First-principles data

compound, symmetry, case, functional, remark, result
La2Pt3InSi4, P-4m2, -, HSE, -, DOS within ~0.4 eV of EF 0.258 states/eV per atom
monoclinic Hf₅C₃Sn₂, C2/m, "point defect V(Sn)⁰, pure-element reservoirs, 30-atom supercell", HSE, doubtful: it includes the strain energy of another functional's geometry, formation enthalpy 2.7 eV
orthorhombic Ni₅PdCo₂, Pbam, "point defect V(Pd)⁰, 32 atoms/cell", r²SCAN, -, DOS within ~0.4 eV of EF 1.086 states/eV per atom; spin polarization ratio near the Fermi energy -74.79 %; total spin magnetic moment of the cell 32.09 Bohr magnetons; largest single-site spin moment (m_max) 2.147 Bohr magnetons
trigonal Al₂Cu₃Ag₂, P3m1, "point defect In(Al) (site 3 of 4), 6.25% In doping", r²SCAN, -, DOS within ~0.4 eV of EF 0.238 states/eV per atom
MgPb3S3Se, R3m, "neutral Mg-on-Pb antisite (site 1 of 3), 32-atom cell", r²SCAN, -, mean outward displacement of first-shell atoms from the defect site -0.217 angstrom; maximum change in position of a host atom 0.230 angstrom
AgAsS, Pnma, "Se substituting for As, 1 in 8", HSE, doubtful, energy of substitution 0.9 eV
MgIn2, C2/c, "(001) surface, 20.6 Å film", r²SCAN, -, vacuum work function 3.9 eV
tetragonal PtV (1 1 0), P4/mmm, 17.0 Å thick film, BEEF-vdW, -, DOS within ~0.2 eV of EF 1.010 states/eV per atom
rhombohedral ZnHg₃STe₃, R3m, "point defect Li(Zn), substituted fraction x = 1/4", PBEsol+D3(BJ), doubtful: it includes the strain energy of another functional's geometry, energy of substitution -0.8 eV
monoclinic AlGa₂AsTe₂S, Cm, -, DFT-LDA, doubtful: it includes the strain energy of another functional's geometry, ΔH_mix relative to Ga₂AlAsTe₃ (Cm) and Ga₂AlAsS₃ (Cm) -10.55 meV/atom
monoclinic W₂Sc₂C₃, C2/m, -, HSE12, -, computed band gap 0.0 eV
tetragonal Zn₄YSr₃, P4/mmm, -, r2SCAN+SOC, -, DOS within ~0.4 eV of EF 0.646 states/eV per atom
copper(II) molybdate-III (1 0 0), P-1, 13.9 Å thick film, r²SCAN, not the ground state, surface energy σ 2.6 J m⁻²
TiTa₂HfSe₈, -, "point defect Br(Se) (site 1 of 8) in a sheet, substituted fraction x = 1/32", r²SCAN, -, vacuum work function 5.2 eV
RhAuIn4, -, "(101) film, about 7 Å thick ({111} on the underlying cubic axes)", HISS+SOC, doubtful, vacuum work function 4.2 eV
orthorhombic ordered PbS₀.₂₅Se₀.₇₅, Cmmm, -, RS-DDH, -, computed largest eigenvalue gap in the neighborhood of the Fermi level 0.577 eV; computed HOMO-LUMO energy gap ΔEHL 0.577 eV